We ran PBE on K2La2ZrSn3O12 [I4mm] (remark: doubtful) and found that its hole mass (harmonic mean over directions) is 1.971 m_e.

We ran PET-OMat-S (machine-learned potential) on FeCoPd [I4mm] (remark: doubtful: it relaxed to a cell whose proportions differ from the given one's by over 8%) and found that its bulk modulus is 170 GPa.